First-principles data

aqueous [MoF3(OH)3]²⁻ ion, octahedral, S = 1 by ωB97M-V/SMD//B3LYP-D4 with no outer waters (remark: a species may have a lower form) -> HOMO energy level (E_HOMO) -7.433 eV, LUMO level (possibly a diffuse orbital) 0.682 eV, ΔE_solv (continuum model) -913.0 kJ/mol, dipole moment relative to the centre of mass 7.11 D
an isolated pair of neutral Pd and Cd atoms, lowest electronic state found, relative to the separate atoms by scalar-relativistic LDA (remark: not checked against measurements) -> interatomic potential at 0.8 Å 597.6 eV, interatomic potential at 0.9 Å 370.3 eV, interatomic potential at 1 Å 238.4 eV, interatomic potential at 1.1 Å 154.9 eV, interatomic potential at 1.2 Å 100.8 eV, interatomic potential at 1.3 Å 65.22 eV
unsupported (110) nanosheet comprising 4 cationic layers of orthorhombic Pbcn-ZrO2, hkl in the 5.0 × 5.6 × 5.2 Å cell setting, 2 H2O/39 Å² adsorbed on each face by r²SCAN on r²SCAN+rVV10 geometries (remark: the same calculation in r2SCAN+rVV10 missed its lab check; the Pbcn crystal isn't quite a minimum; it may have no barrier to the lower form; only metastable) -> E_surf (mean of both faces, relative to the crystal and free H2O at 0 K) 0.0 J m-2, energy of adsorption on the initially bare film, per H2O (negative when energetically favoured) -1.824 eV
Si:Tl (Fd-3m, [Tl] = 7.7×10²⁰ cm⁻³, 1.56% of Si sites), periodically repeated neutral dopants, lattice constants fixed at the undoped r2SCAN values, no SOC by TASK on r²SCAN geometries (remark: not checked against measurements) -> shift of the lowest VBM sublevel (doped − undoped) -0.698 eV, spectral weight of the lowest VBM-derived level 18 %, doping-induced shift of the second-lowest VBM-derived level 0.252 eV, spectral weight of the second-lowest sublevel of the split valence band edge 80 %